Computed values

* prereaction complex for gas-phase formation of IrCl2F4 and HF from IrClF5 and HCl by protonolysis, 2S + 1 = 4: ωB97X-D3(BJ) interatomic distance R(Ir-F) for the bond cleaved during the reaction 2.04 angstrom, Mayer bond index of the Ir-F bond that the reaction cleaves 0.44, interatomic distance R(H-Cl) for the bond cleaved during the reaction 1.65 angstrom, Mayer bond index of the H-Cl bond that the reaction cleaves 0.41, distance between the Ir and Cl atoms that become bonded in the reaction 3.65 angstrom, Mayer bond order of the new Ir–Cl bond made by the reaction 0.04